DFT results

Crystal & Case & Functional & Remark & log10 of the ratio of the uptake rate on W(110) to that on Si₃N₄ at 150 °C & log10 of the ratio of the uptake rate on W(110) to that on Si₃N₄ at 250 °C & log10 of the ratio of the uptake rate on W(110) to that on Si₃N₄ at 350 °C \\
\hline
W(110) (bare) against a-Si₃N₄ terminated by NH₂ at 4.3 per nm² and NH at 4.3 per nm² & initial uptake of Mo(CO)6 after the inhibitor 1,3-dimethylimidazol-2-ylidene (100 Pa; a layer with a one-molecule gap in each cell wherever it stays), precursor at 10 Pa & transition-state theory on rev-vdW-DF2//r2SCAN+rVV10 (no better than guessing on published processes) & this method missed its lab check on sticking probabilities; first steps on ideal surfaces, not a film's selectivity; one patch of a glass that a learned potential made; the slab has a lower form; this approach missed its lab check on selectivity; uptake on W(110) may be too high & 13.2 & 11.5 & 10.3 \\